tetragonal O (space group P41212) | optB86b-vdW | magnetic moment 1.00 μB per atom
trigonal RuIrCo (space group P3m1), at 4 GPa | LAK | magnetic moment 0.76 μB per atom
hexagonal CsCoCl3 (space group P63/mmc), +0.75% (0001) biaxial strain | DFT-LDA | magnetic moment 0.60 μB per atom
tetragonal SmAsO4 (space group I41/a), +1.6% (001) biaxial strain | r2SCAN-L | magnetic moment 0.83 μB per atom
orthorhombic CrFeIr2 (space group Pmmm), +2% (001) biaxial strain | DFT (r2SCAN) | magnetic moment 1.48 μB per atom
CrNi6Ge (space group P4/mmm) | PBEsol+SOC | magnetic moment 0.23 μB per atom
trigonal Hf4VS8Te2 (space group P3m1) | r2SCAN+rVV10 | magnetic moment 0.08 μB per atom
rhombohedral Ba2CoB2O6 (space group R-3m) | SCAN | magnetic moment 0.27 μB per atom
monoclinic WTi2VO8 (space group P2/m) | DFT (PBEsol) | magnetic moment 0.17 μB per atom
rhombohedral Fe2CoPd3Ni2 (space group R3m), at 6 GPa | DFT (r2SCAN) | magnetic moment 1.27 μB per atom
D03 Fe3Al, +2% (111) biaxial strain | SCAN+rVV10 | magnetic moment 1.85 μB per atom; vs experiment: unstrained Fe3Al (Fm-3m): saturation moment per atom = 1.3 μB
ZrCo4Cu (space group F-43m), spins parallel | HSE12s | magnetic moment 1.12 μB per atom